## MgZnS2 (I-42d), temperature: 300, mass of: Zn, mass: 24.3
Boltzmann equation in the hybrid HSE06, with Zn's mass set to 24.3 results
coherence fraction κC/κL at 300 K (HSE06 phonon BTE, one element's mass changed): 1.50 %
four-phonon scattering fraction for heat-carrying phonons at 300 K (BTE, HSE06, one element's mass changed): 12.5 %
MFP above which phonons carry half of the heat at 300 K (HSE06 Boltzmann transport, mass of one element altered): 91.4 nm
lattice thermal conductivity along the a axis at 300 K from the Boltzmann transport equation using HSE06, with the mass of one element altered: 31.43 W/(m K)
lattice thermal conductivity along the b axis at 300 K from the Boltzmann transport equation in HSE06 with the atomic mass of one element changed: 31.43 W/(m K)
lattice thermal conductivity along the c axis at 300 K (BTE, HSE06) with the atomic mass of one element altered: 32.48 W/(m K)

## BaNiO3 (P6_3cm, #185), temperature: 300, mass of: Ba, mass: 40.0
Boltzmann equation in the hybrid HSE06, with Ba's mass set to 40 results
coherence fraction κC/κL at 300 K (HSE06 phonon BTE, one element's mass changed): 7.42 %
four-phonon scattering fraction for heat-carrying phonons at 300 K (BTE, HSE06, one element's mass changed): 8.2 %
MFP above which phonons carry half of the heat at 300 K (HSE06 Boltzmann transport, mass of one element altered): 16.7 nm
lattice thermal conductivity along the a axis at 300 K from the Boltzmann transport equation using HSE06, with the mass of one element altered: 2.86 W/(m K)
lattice thermal conductivity along the b axis at 300 K from the Boltzmann transport equation in HSE06 with the atomic mass of one element changed: 2.86 W/(m K)
lattice thermal conductivity along the c axis at 300 K (BTE, HSE06) with the atomic mass of one element altered: 29.23 W/(m K)

## MoSiN4 (R3m, #160), temperature: 300, grain: 20, mass of: Si, mass: 88.9
Boltzmann equation in the hybrid HSE06, with Si's mass set to 88.9 results
coherence fraction κC/κL at 300 K (HSE06 phonon BTE, one element's mass changed): 0.07 %
four-phonon scattering fraction for heat-carrying phonons at 300 K (BTE, HSE06, one element's mass changed): 1.3 %
MFP above which phonons carry half of the heat at 300 K (HSE06 Boltzmann transport, mass of one element altered): 344.2 nm
lattice thermal conductivity along the a axis at 300 K from the Boltzmann transport equation using HSE06, with the mass of one element altered: 116.73 W/(m K)
lattice thermal conductivity along the b axis at 300 K from the Boltzmann transport equation in HSE06 with the atomic mass of one element changed: 116.73 W/(m K)
lattice thermal conductivity along the c axis at 300 K (BTE, HSE06) with the atomic mass of one element altered: 133.30 W/(m K)

## GaAsO4 (I4_1md, #109), temperature: 300, mass of: As, mass: 121.8
Boltzmann equation in the hybrid HSE06, with As's mass set to 121.8 results
coherence fraction κC/κL at 300 K (HSE06 phonon BTE, one element's mass changed): 4.04 %
four-phonon scattering fraction for heat-carrying phonons at 300 K (BTE, HSE06, one element's mass changed): 7.6 %
MFP above which phonons carry half of the heat at 300 K (HSE06 Boltzmann transport, mass of one element altered): 24.5 nm
lattice thermal conductivity along the a axis at 300 K from the Boltzmann transport equation using HSE06, with the mass of one element altered: 10.44 W/(m K)
lattice thermal conductivity along the b axis at 300 K from the Boltzmann transport equation in HSE06 with the atomic mass of one element changed: 10.44 W/(m K)
lattice thermal conductivity along the c axis at 300 K (BTE, HSE06) with the atomic mass of one element altered: 17.09 W/(m K)

## delafossite CuCoO2 (R-3m), temperature: 300, grain: 20, mass of: Co, mass: 27.0
Boltzmann equation in the hybrid HSE06, with Co's mass set to 27 results
coherence fraction κC/κL at 300 K (HSE06 phonon BTE, one element's mass changed): 0.09 %
four-phonon scattering fraction for heat-carrying phonons at 300 K (BTE, HSE06, one element's mass changed): 10.6 %
MFP above which phonons carry half of the heat at 300 K (HSE06 Boltzmann transport, mass of one element altered): 134.6 nm
lattice thermal conductivity along the a axis at 300 K from the Boltzmann transport equation using HSE06, with the mass of one element altered: 138.25 W/(m K)
lattice thermal conductivity along the b axis at 300 K from the Boltzmann transport equation in HSE06 with the atomic mass of one element changed: 138.25 W/(m K)
lattice thermal conductivity along the c axis at 300 K (BTE, HSE06) with the atomic mass of one element altered: 109.94 W/(m K)

## calcite-type GaBO3, temperature: 300, mass of: Ga, mass: 15.0
Boltzmann equation in the hybrid HSE06, with Ga's mass set to 15 results
coherence fraction κC/κL at 300 K (HSE06 phonon BTE, one element's mass changed): 1.51 %
four-phonon scattering fraction for heat-carrying phonons at 300 K (BTE, HSE06, one element's mass changed): 3.8 %
MFP above which phonons carry half of the heat at 300 K (HSE06 Boltzmann transport, mass of one element altered): 30.6 nm
lattice thermal conductivity along the a axis at 300 K from the Boltzmann transport equation using HSE06, with the mass of one element altered: 30.53 W/(m K)
lattice thermal conductivity along the b axis at 300 K from the Boltzmann transport equation in HSE06 with the atomic mass of one element changed: 30.53 W/(m K)
lattice thermal conductivity along the c axis at 300 K (BTE, HSE06) with the atomic mass of one element altered: 33.37 W/(m K)

## rutile SnO2 (P4_2/mnm, #136), temperature: 300, mass of: O, mass: 4.0
Boltzmann equation in the hybrid HSE06, with O's mass set to 4 results
coherence fraction κC/κL at 300 K (HSE06 phonon BTE, one element's mass changed): 0.10 %
four-phonon scattering fraction for heat-carrying phonons at 300 K (BTE, HSE06, one element's mass changed): 2.3 %
MFP above which phonons carry half of the heat at 300 K (HSE06 Boltzmann transport, mass of one element altered): 124.8 nm
lattice thermal conductivity along the a axis at 300 K from the Boltzmann transport equation using HSE06, with the mass of one element altered: 78.36 W/(m K)
lattice thermal conductivity along the b axis at 300 K from the Boltzmann transport equation in HSE06 with the atomic mass of one element changed: 78.36 W/(m K)
lattice thermal conductivity along the c axis at 300 K (BTE, HSE06) with the atomic mass of one element altered: 111.37 W/(m K)

## Co2Al4O9 (P-3c1, #165), temperature: 300, mass of: Co, mass: 69.7
Boltzmann equation in the hybrid HSE06, with Co's mass set to 69.7 results
coherence fraction κC/κL at 300 K (HSE06 phonon BTE, one element's mass changed): 1.66 %
four-phonon scattering fraction for heat-carrying phonons at 300 K (BTE, HSE06, one element's mass changed): 1.6 %
MFP above which phonons carry half of the heat at 300 K (HSE06 Boltzmann transport, mass of one element altered): 105.7 nm
lattice thermal conductivity along the a axis at 300 K from the Boltzmann transport equation using HSE06, with the mass of one element altered: 33.34 W/(m K)
lattice thermal conductivity along the b axis at 300 K from the Boltzmann transport equation in HSE06 with the atomic mass of one element changed: 33.34 W/(m K)
lattice thermal conductivity along the c axis at 300 K (BTE, HSE06) with the atomic mass of one element altered: 32.85 W/(m K)

## Ga2SiS (I-42d), temperature: 300, mass of: S, mass: 16.0
Boltzmann equation in the hybrid HSE06, with S's mass set to 16 results
coherence fraction κC/κL at 300 K (HSE06 phonon BTE, one element's mass changed): 1.48 %
four-phonon scattering fraction for heat-carrying phonons at 300 K (BTE, HSE06, one element's mass changed): 10.5 %
MFP above which phonons carry half of the heat at 300 K (HSE06 Boltzmann transport, mass of one element altered): 133.6 nm
lattice thermal conductivity along the a axis at 300 K from the Boltzmann transport equation using HSE06, with the mass of one element altered: 13.92 W/(m K)
lattice thermal conductivity along the b axis at 300 K from the Boltzmann transport equation in HSE06 with the atomic mass of one element changed: 13.92 W/(m K)
lattice thermal conductivity along the c axis at 300 K (BTE, HSE06) with the atomic mass of one element altered: 14.81 W/(m K)

## Sr2AlVO6 (Fm-3m, #225), temperature: 300, grain: 20, mass of: Sr, mass: 40.0
Boltzmann equation in the hybrid HSE06, with Sr's mass set to 40 results
coherence fraction κC/κL at 300 K (HSE06 phonon BTE, one element's mass changed): 11.16 %
four-phonon scattering fraction for heat-carrying phonons at 300 K (BTE, HSE06, one element's mass changed): 13.1 %
MFP above which phonons carry half of the heat at 300 K (HSE06 Boltzmann transport, mass of one element altered): 8.3 nm
lattice thermal conductivity along the a axis at 300 K from the Boltzmann transport equation using HSE06, with the mass of one element altered: 8.15 W/(m K)
lattice thermal conductivity along the b axis at 300 K from the Boltzmann transport equation in HSE06 with the atomic mass of one element changed: 8.15 W/(m K)
lattice thermal conductivity along the c axis at 300 K (BTE, HSE06) with the atomic mass of one element altered: 8.15 W/(m K)

## beta-B2O3 (Cmc2_1, #36), temperature: 300, mass of: B, mass: 27.0
Boltzmann equation in the hybrid HSE06, with B's mass set to 27 results
coherence fraction κC/κL at 300 K (HSE06 phonon BTE, one element's mass changed): 0.43 %
four-phonon scattering fraction for heat-carrying phonons at 300 K (BTE, HSE06, one element's mass changed): 1.9 %
MFP above which phonons carry half of the heat at 300 K (HSE06 Boltzmann transport, mass of one element altered): 198.3 nm
lattice thermal conductivity along the a axis at 300 K from the Boltzmann transport equation using HSE06, with the mass of one element altered: 96.73 W/(m K)
lattice thermal conductivity along the b axis at 300 K from the Boltzmann transport equation in HSE06 with the atomic mass of one element changed: 80.35 W/(m K)
lattice thermal conductivity along the c axis at 300 K (BTE, HSE06) with the atomic mass of one element altered: 89.41 W/(m K)

## Pt2Ga2O7 (C2/m, #12), temperature: 300, mass of: Pt, mass: 118.7
Boltzmann equation in the hybrid HSE06, with Pt's mass set to 118.7 results
coherence fraction κC/κL at 300 K (HSE06 phonon BTE, one element's mass changed): 1.80 %
four-phonon scattering fraction for heat-carrying phonons at 300 K (BTE, HSE06, one element's mass changed): 4.2 %
MFP above which phonons carry half of the heat at 300 K (HSE06 Boltzmann transport, mass of one element altered): 65.2 nm
lattice thermal conductivity along the a axis at 300 K from the Boltzmann transport equation using HSE06, with the mass of one element altered: 8.04 W/(m K)
lattice thermal conductivity along the b axis at 300 K from the Boltzmann transport equation in HSE06 with the atomic mass of one element changed: 35.10 W/(m K)
lattice thermal conductivity along the c axis at 300 K (BTE, HSE06) with the atomic mass of one element altered: 8.15 W/(m K)

## Be3V2O8 (P-4, #81), temperature: 300, mass of: Be, mass: 24.3
Boltzmann equation in the hybrid HSE06, with Be's mass set to 24.3 results
coherence fraction κC/κL at 300 K (HSE06 phonon BTE, one element's mass changed): 1.73 %
four-phonon scattering fraction for heat-carrying phonons at 300 K (BTE, HSE06, one element's mass changed): 5.6 %
MFP above which phonons carry half of the heat at 300 K (HSE06 Boltzmann transport, mass of one element altered): 53.4 nm
lattice thermal conductivity along the a axis at 300 K from the Boltzmann transport equation using HSE06, with the mass of one element altered: 15.18 W/(m K)
lattice thermal conductivity along the b axis at 300 K from the Boltzmann transport equation in HSE06 with the atomic mass of one element changed: 15.18 W/(m K)
lattice thermal conductivity along the c axis at 300 K (BTE, HSE06) with the atomic mass of one element altered: 15.81 W/(m K)

## MgAl2SiP4 (Pmn21), temperature: 300, grain: 20, mass of: Al, mass: 89.0
Boltzmann equation in the hybrid HSE06, with Al's mass set to 89 results
coherence fraction κC/κL at 300 K (HSE06 phonon BTE, one element's mass changed): 0.38 %
four-phonon scattering fraction for heat-carrying phonons at 300 K (BTE, HSE06, one element's mass changed): 6.3 %
MFP above which phonons carry half of the heat at 300 K (HSE06 Boltzmann transport, mass of one element altered): 416.2 nm
lattice thermal conductivity along the a axis at 300 K from the Boltzmann transport equation using HSE06, with the mass of one element altered: 29.44 W/(m K)
lattice thermal conductivity along the b axis at 300 K from the Boltzmann transport equation in HSE06 with the atomic mass of one element changed: 26.05 W/(m K)
lattice thermal conductivity along the c axis at 300 K (BTE, HSE06) with the atomic mass of one element altered: 26.57 W/(m K)

## KGa5SnAsP5 (P3m1, #156), temperature: 300, mass of: As, mass: 31.0
Boltzmann equation in the hybrid HSE06, with As's mass set to 31 results
coherence fraction κC/κL at 300 K (HSE06 phonon BTE, one element's mass changed): 0.74 %
four-phonon scattering fraction for heat-carrying phonons at 300 K (BTE, HSE06, one element's mass changed): 13.2 %
MFP above which phonons carry half of the heat at 300 K (HSE06 Boltzmann transport, mass of one element altered): 61.1 nm
lattice thermal conductivity along the a axis at 300 K from the Boltzmann transport equation using HSE06, with the mass of one element altered: 17.71 W/(m K)
lattice thermal conductivity along the b axis at 300 K from the Boltzmann transport equation in HSE06 with the atomic mass of one element changed: 17.71 W/(m K)
lattice thermal conductivity along the c axis at 300 K (BTE, HSE06) with the atomic mass of one element altered: 2.43 W/(m K)

## C-type Lu2Si2O7, temperature: 300, mass of: Lu, mass: 26.0
Boltzmann equation in the hybrid HSE06, with Lu's mass set to 26 results
coherence fraction κC/κL at 300 K (HSE06 phonon BTE, one element's mass changed): 3.62 %
four-phonon scattering fraction for heat-carrying phonons at 300 K (BTE, HSE06, one element's mass changed): 12.3 %
MFP above which phonons carry half of the heat at 300 K (HSE06 Boltzmann transport, mass of one element altered): 35.6 nm
lattice thermal conductivity along the a axis at 300 K from the Boltzmann transport equation using HSE06, with the mass of one element altered: 14.26 W/(m K)
lattice thermal conductivity along the b axis at 300 K from the Boltzmann transport equation in HSE06 with the atomic mass of one element changed: 11.35 W/(m K)
lattice thermal conductivity along the c axis at 300 K (BTE, HSE06) with the atomic mass of one element altered: 13.65 W/(m K)

## KCuO2 (Cmcm, #63), temperature: 300, mass of: K, mass: 12.5
Boltzmann equation in the hybrid HSE06, with K's mass set to 12.5 results
coherence fraction κC/κL at 300 K (HSE06 phonon BTE, one element's mass changed): 3.76 %
four-phonon scattering fraction for heat-carrying phonons at 300 K (BTE, HSE06, one element's mass changed): 18.0 %
MFP above which phonons carry half of the heat at 300 K (HSE06 Boltzmann transport, mass of one element altered): 15.3 nm
lattice thermal conductivity along the a axis at 300 K from the Boltzmann transport equation using HSE06, with the mass of one element altered: 2.20 W/(m K)
lattice thermal conductivity along the b axis at 300 K from the Boltzmann transport equation in HSE06 with the atomic mass of one element changed: 3.40 W/(m K)
lattice thermal conductivity along the c axis at 300 K (BTE, HSE06) with the atomic mass of one element altered: 18.82 W/(m K)